Computed values

crystal  space group  case  functional  hole mass (harmonic mean over directions) [m_e]  energy relative to the unstrained cell [meV/atom]  mean in-plane stress, positive in tension [GPa]
AlGa₃In₂N₆  Cm  biaxial ε∥ = +3%, (001) plane  PBEsol  0.468  19.10  7.994